| formula | symmetry | system | theory | result |
|---|---|---|---|---|
| Ni12In6TaTe12 | P21/m | (010) facet, NSP calculation | r2SCAN+rVV10 | work function 4.36 eV |
| Nb3Rh | P4/mmm | (110) facet | r2SCAN | surface energy 2.56 J/m2 |
| Be4Si4SbAs7 | P1 | hydrogen at an interstitial site | r2SCAN, against HSE06's band edges | defect's donor level, below the conduction-band bottom 0.87 eV; defect's acceptor level, above the valence-band top 0.42 eV; defect's deepest level, from the nearer band edge 0.42 eV; formation energy of interstitial H⁺ at the valence-band top 1.54 eV |
| Ba2SrTi2O7 | P4/nmm | - | r2SCAN | volume 13.8 Å³/atom |